The (10-10) surface plane of Ca2Zn3Al intermetallic (P6_3/mmc, #194) (d_slab = 4.8 Å) was studied in DFT-PBEsol, where its surface energy per unit area equals 0.86 J m⁻². Within r²SCAN+SOC, the (010) surface plane of Pd3Au4Cu intermetallic (C2/m, #12) (d_slab = 8.0 Å) (remark: doubtful: it includes the strain energy of another functional's geometry) is found to have a surface energy per unit area of 1.42 J m⁻². Within TM, the (111) surface of L12 AgCu3 (Pm-3m) (8.6 Å film) (remark: doubtful: it includes the strain energy of another functional's geometry) is found to have a surface energy per unit area of 1.60 J m⁻². The (100) surface plane of Cs2CaCl2I2 (I4/mmm, #139) (d_slab = 5.4 Å) was studied in PBEsol+D3(BJ), where its surface energy per unit area equals 0.36 J m⁻².